1. BaCuScS3 (barium copper scandium sulfide) in Cmcm: r²SCAN nearest-neighbour bond length d(Cu–S) 2.30 Å, nearest-neighbour bond length d(Sc–S) 2.59 Å, nearest-neighbour bond length d(Ba–S) 3.12 Å